- PtPdSi<sub>2</sub> (space group Pmn2<sub>1</sub>): DFT (PBEsol) volume 14.7 Å³ per atom
- delta-WN(11-20) surface, slab thickness = 14.3 Å: DFT (PBE) mean distance to the nearest neighbour 2.160 Å, distance between the film's outermost nuclei 12.76 Å, shortest distance between two atoms 2.105 Å
- AuScSSe (space group P3m1): PET-MAD-S 1.6+D3(BJ) (machine-learned potential) volume 23.8 Å³ per atom
- HfSnSe<sub>4</sub> (space group P2/m), As-on-Se substitution (next to 2 Hf and 1 Sn), on 1 of 16 sublattice sites: PBE+D3(BJ) substitution energy 1.55 eV
- HfNbS<sub>4</sub> (space group P2/m), two-dimensional structure, 3-layer stack: DFT-LDA work function 5.64 eV
- NbW<sub>2</sub>Mo<sub>2</sub>C<sub>5</sub> (space group P3m1), neutral vacancy on the W sublattice (site 2 of 2), supercell of 40 atoms: DFT (PBEsol) density of states within about 0.4 eV of the Fermi level 0.325 states/eV per atom
- TaW2HfSe8 (space group P-6m2), P substituting for Se (site 2 of 4), 4.17% P: DFT-LDA density of states within about 0.4 eV of the Fermi level 0.338 states/eV per atom
- Ga3Al2InN6 (space group P31m): PBEsol+D3 mean electron effective mass 0.21 electron masses